{"formula": "Mg2Ni3Ge", "sg": "#166", "xc": "DFT-r2SCAN", "energy of formation [eV/atom]": -0.35}
{"formula": "KAuI2", "sg": "#12", "xc": "r2SCAN+rVV10", "energy of formation [eV/atom]": -0.77}
{"formula": "Ti2Nb4HgIn", "sg": "#47", "xc": "DFT-r2SCAN", "energy of formation [eV/atom]": -0.03}
{"formula": "CsCuO2", "sg": "Cmcm", "xc": "r2SCAN+rVV10", "energy of formation [eV/atom]": -1.16}
{"formula": "KSn4P3", "sg": "#166", "xc": "r2SCAN+rVV10", "energy of formation [eV/atom]": -0.13}
{"formula": "Li2BiSe2Br", "sg": "#160", "xc": "DFT-r2SCAN", "energy of formation [eV/atom]": -1.12}
{"formula": "CsRbCl2", "sg": "#225", "xc": "DFT-r2SCAN", "energy of formation [eV/atom]": -2.21}
{"formula": "La4O4BrCl3", "sg": "#99", "xc": "DFT-r2SCAN", "energy of formation [eV/atom]": -3.45}